Calculated properties

Within PBEsol, Al substituting for Sn in SnGeN2 (Ima2) (1 in 8) (remark: doubtful) is found to have a net spin magnetisation per cell of 0.185 μB and a largest single-site spin moment (m$_{max}$) of 0.010 μB.
Within LDA, a 2D sheet of Hf$_{2}$PtS$_{3}$Se$_{3}$ (remark: doubtful) is found to have an ionization potential of 6.02 eV.
Within r2SCAN, the (100) surface of TaMo10 (C2/m) (11.2 Å film) is found to have a surface energy γ of 3.47 J/m².
the (100) SrNiAgGe surface (No. 129) (t$_{film}$ = 4.0 Å) was studied in PBEsol, where its surface energy γ equals 0.94 J/m².
Within WC, CsRbPdH$_{4}$ (No. 118) (remark: doubtful: it includes the strain energy of another functional's geometry) is found to have a ΔE$_{mix}$ vs. P42/mnm Cs$_{2}$PdH$_{4}$ and P42/mnm Rb$_{2}$PdH$_{4}$ of 5.019 meV/atom.
Within r2SCAN, Cu$_{2}$CdO$_{4}$ (No. 227) is found to have a calculated density of 6.318 g/cm³, an average nearest-neighbor distance of 2.020 Å, a unit cell dimension a of 8.609 Å and an average distance d$_{avg}$ from Cd to the 4 nearest atoms of 2.160 Å.
Within PET-OMAD-S (machine-learned potential), the neutral In vacancy in La$_{3}$Pd$_{2}$CuIn$_{3}$ (No. 157) (relative to the pure elements, supercell of 27 atoms) is found to have an energy of formation of 1.49 eV.
Within PBEsol, MnAuSe$_{4}$ (No. 10) is found to have a DOS within ~0.4 eV of E$_{F}$ of 0.398 states/eV per atom, a spin polarisation near the Fermi level of -48.91 %, an isotropic shear modulus μ (Hill approximation) of 29.68 GPa, a VRH Young's modulus of 72.50 GPa, a largest single-site spin moment (m$_{max}$) of 2.216 μB and a Hill-averaged Poisson ratio of 0.221.